Computed values

Calculations on the band of the Si-Si stretch of SiH3 bonded to Si (one mode per cell) at the reacting site after the step Si2H6(g) → Si2H5* + H* (at the two atoms of one dimer (bare Si and bare Ge)) on Si(001)-2×1 with all other surface sites capped by H (cell covering 2.4 square nanometres) with rev-vdW-DF2 (remark: not checked against measurements; the product may have lower forms) yield an infrared intensity per cell for polarization perpendicular to the surface of 0.7 km/mol. With PBEsol, we obtain for the band of the Si-O stretch of O bonded to Hf and Si (mixed with the Hf-O stretch of O bonded to Hf and Si; one mode per cell) at the reacting site after the step O-H* + HfCl4 → O-HfCl3* + HCl on dried amorphous SiO2, with strained, exposed Si and 1.4 free OH per nm² (1.5 nm² cell) (remark: not checked against measurements; one small patch, and a learned potential made the glass; the product may have lower forms; rough, from few k-points) an infrared intensity per cell, sum of the two in-plane polarizations of 800 km/mol. Calculations on the band of the antisymmetric Al-F stretch of F bonded to two Al (mixed with the motion of the slab's own bonds; skeletal bend at Al bonded to three F and three O; the lower in wavenumber of 2 such; 8 modes per cell) on fluorinated α-Al2O3(0001), with 15.3 bridging F per nm² (cell covering 1.4 square nanometres) with rev-vdW-DF2 (remark: not checked against measurements; less sure, as it couples to atoms that were held) yield an infrared intensity per cell for polarization perpendicular to the surface of 0.0 km/mol. With PBEsol, we obtain for the band of the bend of OH bonded to Si (mixed with the rock of NH2 bonded to Si; the 3rd highest in wavenumber of 3 such; one mode per cell) on amorphous Si2N2O with surface NH2 (1.7 nm⁻²), OH (3.4 nm⁻²) and NH (3.4 nm⁻²) (cell covering 1.2 square nanometres) (remark: not checked against measurements; one small patch, and a learned potential made the glass) an infrared intensity per cell for polarization perpendicular to the surface of 23 km/mol. With PBEsol, we obtain for the band of the Mo-N stretch of N bonded to Mo and Si (mixed with the twist of NH2 bonded to two Si; Si-N stretch of N bonded to Mo and Si; one mode per cell) at the reacting site before the step N-MoF5* + NH3 → N-MoF4(NH2)* + HF (earlier: MoF6 binds at N-H and loses F as HF; one surface proton had also moved) on β-Si3N4(0001) surface terminated with 6.0 NH2 and 6.0 NH per nm² (cell covering 1.5 square nanometres) (remark: not checked against measurements) an infrared intensity per cell for polarization perpendicular to the surface of 210 km/mol. With PBEsol, we obtain for the band of the umbrella of CH3 bonded to C (one mode per cell) at the reacting site before the step Et* + H* → C2H6 (earlier: C2H6 dissociates at a bond to H) on Ru(0001) with no preadsorbed species (cell covering 1.0 square nanometres) (remark: not checked against measurements) an infrared intensity per cell for polarization perpendicular to the surface of 1.7 km/mol.